DFT results

hybrid DFT (HSE06) predicts that the Sn_Si defect (3-fold site) in trigonal Yb₃Si₅ (P31m) (sublattice concentration 1/15) (remark: doubtful: it includes the strain energy of another functional's geometry) has a substitution energy E_sub of 0.2 eV.
DFT-LDA gives the (110) face of monoclinic WGeAs (C2/m) (12.1 Å thick film) a WF of 5.1 eV.
DFT (r2SCAN) predicts that orthorhombic CaPtGa₂ (Cmcm) has a formation energy from the elements of -0.9 eV atom⁻¹.
DFT (r2SCAN) gives NiIn2 (Fddd) an electronic density of states near the Fermi level (within about 0.4 eV) of 0.425 states/eV per atom.
PET-OMat-S (machine-learned potential) gives the (110) face of orthorhombic LaPdIn₄ (Cmcm) (13.2 Å thick film) a surface energy per unit area of 0.7 J/m².
PBEsol+DMFT gives the (001) surface of MnNiGe (Pnma) (3.5 Å film) a largest long-lived d-shell local moment in the paramagnetic state of 3.728 μB and a largest instantaneous d-electron local moment of 3.839 μB.
DFT (PBEsol) predicts that tetragonal Ag₃Te₂ (P4̄2₁m) (remark: without LO-TO splitting) has a highest Γ-point phonon frequency of 161 cm⁻¹.
DFT (PBEsol) gives tetragonal Sr₄Ca₄Si₃Ge (I4mm) a formation energy from the elements of -0.5 eV atom⁻¹.